HSE predicts that F$_2$HLi$_3$ [P$\bar{3}$m1, #164] has a calculated smallest direct gap of 6.955 eV.
rSCAN predicts that Al$_3$BN$_3$P [P3m1, #156] has a volume of 10.9 Å³ per atom.
HSE06+BSE gives zinc-blende BeO (-1.5% equibiaxial strain in (001)) a binding energy of the lowest direct exciton of 0.635 eV, an energy of the lowest bright exciton of 8.925 eV and a refractive index at 589 nm with excitons of 1.822. Experimentally, unstrained BeO (hexagonal, P63mc) has a refractive index of 1.72 (at 589 nm). Experimentally, unstrained BeO (wurtzite, P63mc) has an exciton binding energy of 175 meV.
LDA predicts that AlIn$_7$N$_4$P$_4$ [P3m1, #156] has a calculated band gap of 0.00 eV.
HSE06+D3(BJ) gives SeTaTi [P4/nmm, #129] a density of states within about 0.4 eV of the Fermi level of 0.394 states/eV per atom.
PBEsol+D3(BJ) predicts that AlAsGa$_2$P$_2$ [P3m1, #156] has an energy of formation of -0.35 eV per atom.
optB88-vdW gives BaBiSe$_3$ [Imma, #74] (remark: without LO-TO splitting) a top optical phonon of 175 cm⁻¹.
EAM (force field) gives AuPtW [P4/nmm, #129] (remark: doubtful: it relaxed to a cell whose proportions differ from the given one's by over 8%) an elastic constant C44 of 52.25 GPa, a Poisson's ratio (Hill average) of 0.431, a longitudinal speed of sound in a polycrystal of 3.162 km/s, a transverse speed of sound in a polycrystal of 1.103 km/s and an elastic Debye temperature of 146.7 K.
r²SCAN gives CdHg$_2$SeTe$_3$Zn [Cm, #8] a mean distance from Hg to its 4 nearest neighbours of 2.803 Å and a mean distance from Zn to its 4 nearest neighbours of 2.620 Å.
rVV10 predicts that F$_4$H$_2$Hg [C2/m, #12] (6 GPa) has a lowest optical phonon at the zone centre (negative if imaginary) of 101.0 cm⁻¹.
r2SCAN+rVV10 predicts that Co$_4$PdPt$_3$ [I4/mmm, #139] has a net moment of 1.23 μB per atom.
GGA-PBEsol gives NaYSeTe [I212121] (+0.8% biaxial strain in the (001) plane) (remark: without LO-TO splitting) a top optical phonon of 227 cm⁻¹.
GGA-PBEsol gives Ti2Sn [Cmmm] a density of states within about 0.2 eV of the Fermi level of 1.051 states/eV per atom.
HSE06+D3(BJ) gives Pd$_5$Se$_2$Sn [I4/mmm, #139] (-3% equibiaxial strain in (001)) a calculated band gap of 0.00 eV.
PET-OMAD-S (machine-learned potential) gives B$_2$NP [I$\bar{4}$2d, #122] a volume of 8.5 Å³ per atom.
r²SCAN gives Au$_2$CuMg$_3$ [Cmmm, #65] a volume of 16.8 Å³ per atom.
LDA gives MoNb$_2$Ta [Pmmm, #47] (at the lattice parameters of Nb$_2$WMo) (remark: without LO-TO splitting) a top optical phonon of 257 cm⁻¹.
AM05 predicts that CdGaAsSe [R3m] (remark: doubtful: the gap is so narrow that the bands may be crossed or inverted) has a calculated band gap of 0.14 eV.
PET-MAD-S 1.6 (machine-learned potential) predicts that CdS$_4$SeZn$_4$ [R3m, #160] has an energy of formation of -0.92 eV per atom.
HSE predicts that In$_2$O [P6$_3$mc, #186] (at the lattice parameters of Sc$_2$O) has a density of states within about 0.2 eV of the Fermi level of 0.253 states/eV per atom.
GAM gives GeNi$_2$Ti [P6$_3$/mmc, #194] a volume of 13.1 Å³ per atom.
GGA-PBEsol predicts that CuLaNiSi [P$\bar{6}$m2, #187] has a volume of 17.6 Å³ per atom.
r2SCANh predicts that CdZn2HgSe3Te [Cm] has a volume of 27.2 Å³ per atom.
AM05 predicts that IrRh [P$\bar{6}$m2, #187] has a density of states within about 0.2 eV of the Fermi level of 1.377 states/eV per atom, a mean Fermi velocity of 4.363 10⁵ m/s, a Drude plasma energy (mean over directions) of 8.301 eV, a Drude plasma energy (in the basal plane) of 7.956 eV, a Drude plasma energy (along c) of 8.951 eV and a resistivity times mean free path, ρλ (mean over directions) of 4.027 10⁻¹⁶ Ω m².
r2SCAN+rVV10 gives NaBe4P3 [R-3m] a calculated smallest direct gap of 2.371 eV.
GGA-PBEsol gives AgTe$_2$Y [P2/m, #10] (remark: without LO-TO splitting) a top optical phonon of 181 cm⁻¹.
GGA-PBEsol gives CaMg$_2$Pd$_2$ [I4/mmm, #139] a density of states within about 0.4 eV of the Fermi level of 0.371 states/eV per atom and a highest zone-centre vibration of the computed cell of 329.0 cm⁻¹.
GGA-PBEsol gives AsFe$_5$Si [P4/mmm, #123] an elastic constant C13 of 189.4 GPa, an elastic constant C33 of 194.0 GPa, an elastic constant C44 of 94.39 GPa, a largest spin moment on one atom of 2.284 μB, a Poisson's ratio (Hill average) of 0.393 and a longitudinal speed of sound in a polycrystal of 5.784 km/s.
GGA-PBEsol predicts that NaAuBaTeSe [P2] has a bulk modulus of 26 GPa.
r2SCAN-L gives O$_2$TeY$_2$ [P$\bar{3}$m1, #164] a hole mass (harmonic mean over directions) of 0.420 m_e.
PET-MAD-S 1.6 (machine-learned potential) predicts that BaSe$_3$ [P$\bar{4}$2$_1$m, #113] ([100] axis strained uniaxially by +1.2%) has an energy relative to the unstrained cell of 0.469 meV/atom and a uniaxial stress, positive in tension of 0.413 GPa.
HSE12s gives Hf3TaCN3 [Pm-3m] a calculated band gap of 0.00 eV.